Computed values

Q: What does r2SCAN give for IrLaSbO in P4/nmm?
A: The lattice parameter a is 4.221 angstrom, the unit-cell parameter c is 9.022 angstrom, the calculated density is 9.686 g/cm^3, the mean NN distance is 2.505 angstrom and the minimum atomic pair distance r_min is 2.406 angstrom.